DFT results

Calculations on AgIn₁₂La₃ (P4/mmm) with r²SCAN yield a free-carrier plasma energy without interband screening of 4.41 eV, a smallest eigenvalue of the unscreened plasma frequency tensor of 3.44 eV, a lowest bulk plasmon energy of 11.66 eV, a negative of the ratio of the real to the imaginary part of the permittivity at 633 nm of 0.90, an opaque-surface solar absorptance α_sol of 26 % and a light transmittance τv of a 10 nm layer of 19 %.
With r²SCAN, we obtain for Ir₄La₂Si₃Sn (P4̄m2) a heat of formation of -0.97 eV/atom.
With r2SCAN+U, we obtain for Al₁₁LaMnO₁₉ (P6₃mc) a cell volume per atom of 9.4 Å^3/atom.
With r²SCAN, we obtain for BMgNi₄ (P6/mmm) a principal EFG component Vzz at the B site of -0.87 ×10²¹ V/m², a (Vxx − Vyy)/Vzz at the B site of 0.00, a modulus of the boron nuclear quadrupole coupling e²Qq/h of 0.852 MHz and a highest-frequency B NQR line of 0.426 MHz.
Calculations on TiAuGa (P63/mmc) with r²SCAN yield a total magnetic moment per atom of 0.00 μB/atom.
With r²SCAN, we obtain for Ag₃La₄Sn (I4/mmm) a reflectivity (450 nm) of 46 %, a reflectivity (550 nm) of 47 %, a reflectivity (633 nm) of 57 % and a reflectivity (650 nm) of 58 %.
With r²SCAN, we obtain for Co₂Pt (Pnma) a C11 of 377 GPa, a C12 of 181 GPa, a C13 of 104 GPa, a C22 of 303 GPa, a C23 of 178 GPa and a C33 of 366 GPa.
With r²SCAN, we obtain for Ni₂SnZn (Fm3̄m) an imaginary dielectric function ε2 (interband only) at 0.5 eV of 1.2, an imaginary dielectric function ε2 (interband only) at 0.75 eV of 0.63, an imaginary dielectric function ε2 (interband only) at 1 eV of 1.6, an imaginary dielectric function ε2 (interband only) at 1.25 eV of 3.7, an imaginary dielectric function ε2 (interband only) at 1.5 eV of 5.7 and an imaginary dielectric function ε2 (interband only) at 2 eV of 8.6.